formula  symmetry  method  atomic volume [A^3/atom]
Li5InS2  No. 129  r2SCAN+rVV10  16.7